Calculated properties

Crystal	Space group	Case	Functional	Remark	Maximum zone-center phonon frequency (no LO-TO splitting) [cm⁻¹]
Al2BaGeO6	No. 148	-	PBEsol	without LO-TO splitting	657
Mg2HfIn	P4/mmm	-	HSEsol	without LO-TO splitting	281
SnCoAu2	No. 123	-	r2SCAN	doubtful: it relaxed to a cell whose proportions differ from the given one's by over 8%; without LO-TO splitting	148
Cd4S2SeTe	No. 156	ε_[0001] = -3%, uniaxial	r2SCAN	without LO-TO splitting	291
TaSn2AlO6	No. 225	-	PBEsol	without LO-TO splitting	844
AuSb3O6	No. 10	-	SevenNet-l3i5+D3(BJ) (machine-learned potential)	without LO-TO splitting	553
GeSi5	No. 164	ε_[0001] = -1%, uniaxial	CHGNet 0.3.0 (machine-learned potential)	without LO-TO splitting	395
Ga3ZnCa	No. 119	-	PET-MAD-S 1.6 (machine-learned potential)	without LO-TO splitting	245
PtZr2Si2	No. 71	-	PBEsol	without LO-TO splitting	461
HfSc2BaO6	No. 123	-	MACE-MPA-0+D3(BJ) (machine-learned potential)	without LO-TO splitting	861
Pd3NiCo2	No. 156	-	MACE-MPA-0 (machine-learned potential)	without LO-TO splitting	256
CrMo5	No. 12	-	MACE-MPA-0 (machine-learned potential)	without LO-TO splitting	253
Zn5ZrSc4	No. 123	-	PET-OMAD-S (machine-learned potential)	without LO-TO splitting	208
Ag9NTe3	Pm-3m	-	PET-MAD-S 1.6 (machine-learned potential)	without LO-TO splitting	218
Cu7Co	No. 187	-	SevenNet-0 (machine-learned potential)	without LO-TO splitting	246
InAu2O4	No. 88	-	MACE-MPA-0 (machine-learned potential)	without LO-TO splitting	505